CuZnS2O8 [C2/m]; HISS; magnetic moment: 0.08 μB per atom